First-principles data

Calculations on the aqueous cleavage of the Si-O bond of Si(OH)2F-OSi(OH)3 (a cluster model of SiO2) by H3PO4 with H3O⁺ (3 further explicit waters, etchant at 1 mol/L, its parts already together, associative path) with r2SCAN-D4/SMD//B3LYP-D4 (remark: this method missed its lab check) yield a G(product complex) − G(separated reactants) at 25 °C of 30.4 kJ/mol.

Calculations on H<sub>3</sub>O⁺-assisted cleavage of the Si–O bond by H<sub>3</sub>PO<sub>4</sub> in water for the Si(OH)F<sub>2</sub>-OSiH<sub>3</sub> cluster model of SiO<sub>2</sub> (reactants plus 3 explicit H2O, preformed etchant complex conc. 1 M, associative mechanism) with r2SCAN-D4/SMD//B3LYP-D4 (remark: this method missed its lab check) yield a G(product complex) − G(separated reactants) at 25 °C of 42.3 kJ/mol.

With r2SCAN-D4/SMD//B3LYP-D4, we obtain for Si-N bond breaking by 2 HF (aqueous, Si3N4 cluster model Si(NHSiH<sub>3</sub>)<sub>2</sub>(NH<sub>2</sub>)-NH<sub>2</sub>) (reactants plus 3 explicit H2O, preformed etchant complex conc. 1 M, associative mechanism) (remark: this method missed its lab check) a G(product complex) − G(separated reactants) at 25 °C of -112.8 kJ/mol.

Calculations on hydrolytic cleavage of the germanium–oxygen bond of the GeO<sub>2</sub> model compound Ge(OH)<sub>3</sub>-OGe(OH)<sub>3</sub> by H<sub>3</sub>O⁺ in aqueous acid (associative path, 1 extra explicit water, 1 M etchant) with r2SCAN-D4/SMD//B3LYP-D4 (remark: this method missed its lab check; with so few waters the separated reactants lie too high, so the etchant seems too reactive) yield a G(product complex) − G(separated reactants) at 25 °C of 26.0 kJ/mol.